Computed values

When BaHg2Tl2 (space group P42/mnm) is calculated with r²SCAN+rVV10, the total magnetic moment per atom is 0.00 Bohr magnetons per atom.

When PdPt4Sb2 (space group I4/mcm) is calculated with r²SCAN+rVV10, the theoretical density is 14.44 g/cm^3, the energy relative to competing phases is 266 meV per atom, the cohesion energy is 5.00 eV/atom and the electronic density of states at the Fermi level N(EF) is 0.75 per eV per atom.

When ordoñezite (zinc antimonate) is calculated with perturbation theory (r²SCAN), the AMSET input high-frequency relative permittivity is 4.2.

When orthorhombic Ta7B4C4 (space group Immm, #71) is calculated with r²SCAN, the volume is 10.8 Å³ per atom.

We ran PBEsol on the (001) surface plane of tetragonal MgPd5Te (space group P4/mmm, #123) and found that its E_vac − EF is 4.88 eV.

When BaCu2Te2 (space group Pnma) is calculated with r²SCAN+rVV10, the maximum directional lattice thermal conductivity at room temperature from the Boltzmann transport equation with r2SCAN is 0.61 W/m-K.

We ran r²SCAN+rVV10 on monoclinic CuAlSeS (space group Cc, #9) and found that its theoretical density is 4.25 g/cm^3, its energy relative to competing phases is 5 meV per atom and its cohesion energy is 4.26 eV/atom.

We ran r²SCAN+U on starovaite (KCu5V3O13) and found that its shear modulus of elasticity is 37 GPa and its Young's modulus (Y) is 98 GPa.

When monoclinic Ba3IrO6 (space group C2/m, #12) is calculated with HSE06, on the structure from r²SCAN, of the electrons alone, at long wavelengths, the optical birefringence is 0.059 and the refractive index is 2.185.

We ran r²SCAN on orthorhombic Sc3ReB7 (space group Cmcm, #63) and found that its shear modulus of elasticity is 188 GPa and its Young's modulus (Y) is 432 GPa.

We ran HSE06 on hexagonal BaAl12O19 (space group P63mc, #186) and found that its calculated bandgap energy is 6.72 eV.

We ran r²SCAN on hexagonal Sc2HgN (space group P63/mmc, #194) and found that its theoretical density is 7.58 g/cm^3, its energy relative to competing phases is 81 meV per atom, its cohesion energy is 4.58 eV/atom and its electronic density of states at the Fermi level N(EF) is 0.67 per eV per atom.

We ran HSE06 on orthorhombic SrCaTi2O6 (space group Pmc21, #26) and found that its calculated minimum direct energy gap is 3.96 eV, its calculated electronic band gap Eg with SOC included is 3.92 eV, its theoretical density is 4.60 g/cm^3 and its energy relative to competing phases is 12 meV per atom.

We ran r²SCAN+rVV10 on monoclinic BaTh2S5 (space group P21/c, #14) and found that its volume is 24.9 Å³ per atom.

When tetragonal Ti3Ni4Al2 (space group I4/mmm, #139) is calculated with r²SCAN, the theoretical density is 6.11 g/cm^3, the energy relative to competing phases is 101 meV per atom, the cohesion energy is 4.90 eV/atom and the electronic density of states at the Fermi level N(EF) is 0.72 per eV per atom.

When rhombohedral SrCa2V2O8 (space group R-3, #148) is calculated with r²SCAN+U, the volume is 13.1 Å³ per atom.

We ran r²SCAN on tetragonal Mn3Al5 (space group P4/mmm, #123) (no spin) and found that its formation enthalpy is -0.01 eV/atom.

We ran r²SCANh on monoclinic Cu2ZnSiTe3S (space group Cm, #8) and found that its total magnetic moment per atom is 0.00 Bohr magnetons per atom.

We ran AMSET (on r²SCAN's bands) on orthorhombic Tl2SnO3 (space group Pnma, #62) and found that its electron mobility in the photodiode is 59.5 cm² V⁻¹ s⁻¹ and its hole drift mobility in the photodiode is 13.2 cm² V⁻¹ s⁻¹.

We ran r²SCAN on the (201) surface of LaPt2Si2 (space group P4/nmm) and found that its specific surface energy is 1.35 J/m^2.

We ran r²SCAN on monoclinic dysprosium chloride (DyCl3) (space group C2/m, #12) (remark: 4f moments left out) and found that its total magnetic moment per atom is 0.00 Bohr magnetons per atom.

When orthorhombic Ta3O7F (space group Cmmm, #65) is calculated with HSE06, the calculated minimum direct energy gap is 4.42 eV.

We ran r²SCAN on cubic Mg3Zr3N (space group Fd-3m, #227) (remark: the magnetic order is undecided) and found that its total magnetic moment per atom is 0.14 Bohr magnetons per atom.

When orthorhombic Cd3Hf2O7 (space group Cmc21, #36) is calculated with r²SCAN, the total magnetic moment per atom is 0.00 Bohr magnetons per atom.